Computed values

At the r²SCAN level, orthorhombic MgB2C (space group #38) shows a volumetric mass density of 2.53 g/cm³, an energy relative to competing phases of 137 meV per atom, a cohesive energy Ec of 5.50 eV/atom and a total density of states (TDOS) at EF of 0.14 per eV per atom.